Compound; Space group; Method; Result
BaGeB2Se6; P1, triclinic; r²SCAN; "rms displacement of Ba along the a axis at 298 K 0.123 Å; RMS atomic displacement (Ba, b axis, 298 K) 0.137 Å; root-mean-square displacement of barium along the c axis at 298 K 0.134 Å; rms displacement of Ge along the a axis at 298 K 0.096 Å; RMS atomic displacement (Ge, b axis, 298 K) 0.094 Å; root-mean-square displacement of germanium along the c axis at 298 K 0.087 Å"
Cd2Ge2AsP3; C2, monoclinic; r²SCAN; "rms displacement of As along the a axis at 298 K 0.102 Å; RMS atomic displacement (As, b axis, 298 K) 0.090 Å; root-mean-square displacement of arsenic along the c axis at 298 K 0.092 Å; rms displacement of P along the a axis at 298 K 0.092 Å; RMS atomic displacement (P, b axis, 298 K) 0.091 Å; root-mean-square displacement of phosphorus along the c axis at 298 K 0.090 Å"
Cu2InAlSeS3; P1, triclinic; r²SCAN; "rms displacement of Cu along the a axis at 298 K 0.128 Å; RMS atomic displacement (Cu, b axis, 298 K) 0.131 Å; root-mean-square displacement of copper along the c axis at 298 K 0.127 Å; rms displacement of In along the a axis at 298 K 0.103 Å; RMS atomic displacement (In, b axis, 298 K) 0.102 Å; root-mean-square displacement of indium along the c axis at 298 K 0.102 Å"
magnesium zinc selenide (MgZnSe2); Pmn21, orthorhombic; r2SCAN+rVV10; "rms displacement of Se along the a axis at 298 K 0.108 Å; RMS atomic displacement (Se, b axis, 298 K) 0.105 Å; root-mean-square displacement of selenium along the c axis at 298 K 0.110 Å"
magnesium iron ruthenium oxide (Mg2FeRuO6); R3, rhombohedral; r2SCAN+U; "root-mean-square displacement of oxygen along the c axis at 298 K 0.073 Å; rms displacement of O perpendicular to c at 298 K 0.069 Å"
strontium ruthenium fluoride (SrRuF6); C2, monoclinic; r²SCAN; "rms displacement of F along the a axis at 298 K 0.149 Å; RMS atomic displacement (F, b axis, 298 K) 0.148 Å; root-mean-square displacement of fluorine along the c axis at 298 K 0.148 Å"
MnTi2GeO6; R3, rhombohedral; r2SCAN+U; "root-mean-square displacement of manganese along the c axis at 298 K 0.102 Å; rms displacement of Mn perpendicular to c at 298 K 0.102 Å; root-mean-square displacement of titanium along the c axis at 298 K 0.093 Å; rms displacement of Ti perpendicular to c at 298 K 0.073 Å; root-mean-square displacement of germanium along the c axis at 298 K 0.083 Å; rms displacement of Ge perpendicular to c at 298 K 0.084 Å"
silver aluminum tin telluride (AgAlSnTe4); I-4, tetragonal; r2SCAN+rVV10; "root-mean-square displacement of silver along the c axis at 298 K 0.153 Å; rms displacement of Ag perpendicular to c at 298 K 0.160 Å; root-mean-square displacement of aluminum along the c axis at 298 K 0.119 Å; rms displacement of Al perpendicular to c at 298 K 0.135 Å; root-mean-square displacement of tin along the c axis at 298 K 0.117 Å; rms displacement of Sn perpendicular to c at 298 K 0.119 Å"
nickel tantalum oxide (NiTaO4); I41md, tetragonal; r2SCAN+U; "root-mean-square displacement of nickel along the c axis at 298 K 0.052 Å; rms displacement of Ni perpendicular to c at 298 K 0.062 Å; root-mean-square displacement of tantalum along the c axis at 298 K 0.058 Å; rms displacement of Ta perpendicular to c at 298 K 0.068 Å; root-mean-square displacement of oxygen along the c axis at 298 K 0.067 Å; rms displacement of O perpendicular to c at 298 K 0.079 Å"
chalcopyrite LiInSe2; I-42d, tetragonal; r2SCAN+rVV10; "root-mean-square displacement of lithium along the c axis at 298 K 0.159 Å; rms displacement of Li perpendicular to c at 298 K 0.155 Å; root-mean-square displacement of indium along the c axis at 298 K 0.120 Å; rms displacement of In perpendicular to c at 298 K 0.129 Å; root-mean-square displacement of selenium along the c axis at 298 K 0.126 Å; rms displacement of Se perpendicular to c at 298 K 0.126 Å"
calcium silver ruthenium oxide (Ca2AgRuO6); R3, rhombohedral; r²SCAN; "root-mean-square displacement of oxygen along the c axis at 298 K 0.101 Å; rms displacement of O perpendicular to c at 298 K 0.093 Å"
tin sulfide (Sn4S5); I4/m, tetragonal; r2SCAN+rVV10; "root-mean-square displacement of tin along the c axis at 298 K 0.109 Å; rms displacement of Sn perpendicular to c at 298 K 0.114 Å; root-mean-square displacement of sulfur along the c axis at 298 K 0.124 Å; rms displacement of S perpendicular to c at 298 K 0.126 Å"
Ag2Al2Te3S; C2, monoclinic; r2SCAN+rVV10; "rms displacement of Ag along the a axis at 298 K 0.175 Å; RMS atomic displacement (Ag, b axis, 298 K) 0.163 Å; root-mean-square displacement of silver along the c axis at 298 K 0.180 Å; rms displacement of Al along the a axis at 298 K 0.110 Å; RMS atomic displacement (Al, b axis, 298 K) 0.117 Å; root-mean-square displacement of aluminum along the c axis at 298 K 0.115 Å"
Li2ZnGeS4; Pc; r²SCAN; "rms displacement of Li along the a axis at 298 K 0.144 Å; RMS atomic displacement (Li, b axis, 298 K) 0.142 Å; root-mean-square displacement of lithium along the c axis at 298 K 0.141 Å; rms displacement of Zn along the a axis at 298 K 0.113 Å; RMS atomic displacement (Zn, b axis, 298 K) 0.112 Å; root-mean-square displacement of zinc along the c axis at 298 K 0.115 Å"
KSn4(PO4)3; R3c, rhombohedral; r²SCAN; "root-mean-square displacement of potassium along the c axis at 298 K 0.132 Å; rms displacement of K perpendicular to c at 298 K 0.122 Å; root-mean-square displacement of tin along the c axis at 298 K 0.134 Å; rms displacement of Sn perpendicular to c at 298 K 0.129 Å; root-mean-square displacement of phosphorus along the c axis at 298 K 0.111 Å; rms displacement of P perpendicular to c at 298 K 0.109 Å"
Cu2CdSiTe2S2; Fmm2, orthorhombic; r²SCAN; "rms displacement of Cu along the a axis at 298 K 0.134 Å; RMS atomic displacement (Cu, b axis, 298 K) 0.137 Å; root-mean-square displacement of copper along the c axis at 298 K 0.138 Å; rms displacement of Cd along the a axis at 298 K 0.144 Å; RMS atomic displacement (Cd, b axis, 298 K) 0.124 Å; root-mean-square displacement of cadmium along the c axis at 298 K 0.142 Å"
BaAu2SnSeS3; P1; r2SCAN+rVV10; "rms displacement of S along the a axis at 298 K 0.128 Å; RMS atomic displacement (S, b axis, 298 K) 0.138 Å; root-mean-square displacement of sulfur along the c axis at 298 K 0.142 Å"
rubidium beryllium fluoride (RbBe2F5); C2, monoclinic; r²SCAN; "rms displacement of F along the a axis at 298 K 0.140 Å; RMS atomic displacement (F, b axis, 298 K) 0.149 Å; root-mean-square displacement of fluorine along the c axis at 298 K 0.166 Å"
Ga5As3Se3; Pmm2, orthorhombic; r2SCAN+rVV10; "rms displacement of Se along the a axis at 298 K 0.117 Å; RMS atomic displacement (Se, b axis, 298 K) 0.097 Å; root-mean-square displacement of selenium along the c axis at 298 K 0.101 Å"
Na3Eu(CO3)3; Ama2, orthorhombic; r²SCAN; "rms displacement of C along the a axis at 298 K 0.098 Å; RMS atomic displacement (C, b axis, 298 K) 0.097 Å; root-mean-square displacement of carbon along the c axis at 298 K 0.096 Å; rms displacement of O along the a axis at 298 K 0.125 Å; RMS atomic displacement (O, b axis, 298 K) 0.113 Å; root-mean-square displacement of oxygen along the c axis at 298 K 0.124 Å"
hexagonal TaSi2; -; r²SCAN; "root-mean-square displacement of tantalum along the c axis at 298 K 0.046 Å; rms displacement of Ta perpendicular to c at 298 K 0.047 Å; root-mean-square displacement of silicon along the c axis at 298 K 0.059 Å; rms displacement of Si perpendicular to c at 298 K 0.065 Å"
Ag2ZnSnTeS3; Cm, monoclinic; r2SCAN+rVV10; "rms displacement of S along the a axis at 298 K 0.135 Å; RMS atomic displacement (S, b axis, 298 K) 0.128 Å; root-mean-square displacement of sulfur along the c axis at 298 K 0.125 Å"
barium scandium gallium selenide (Ba2ScGaSe5); Cmc21, orthorhombic; r2SCAN+rVV10; "rms displacement of Ba along the a axis at 298 K 0.090 Å; RMS atomic displacement (Ba, b axis, 298 K) 0.116 Å; root-mean-square displacement of barium along the c axis at 298 K 0.112 Å; rms displacement of Sc along the a axis at 298 K 0.093 Å; RMS atomic displacement (Sc, b axis, 298 K) 0.103 Å; root-mean-square displacement of scandium along the c axis at 298 K 0.101 Å"
Pb2HgO2I2; C2/m, monoclinic; r2SCAN+rVV10; "root-mean-square displacement of oxygen along the c axis at 298 K 0.112 Å; root-mean-square displacement of iodine along the c axis at 298 K 0.134 Å"